DFT results

HISS gives a vacant Si site near the interface between a SiO2 overlayer and Si0.75Ge0.25(110) constrained to the in-plane lattice of Si (d_int = 6.5 Å in Si0.75Ge0.25 (interface #2), 1NN shell: 2 Ge, 2 Si) (remark: one site in one model; the same calculation in HSE06 missed its lab check) a thermodynamic charge transition level ε(+1/0) referenced to the Si0.75Ge0.25 valence band maximum of 0.00 eV and a thermodynamic charge transition level ε(0/-1) referenced to the Si0.75Ge0.25 valence band maximum of 0.79 eV.